DFT results

| crystal | symmetry | theory | atomic volume [Å³/atom] |
|---|---|---|---|
| Sn3Zn3Se5Te | P3m1 | SevenNet-0 (machine-learned potential) | 31 |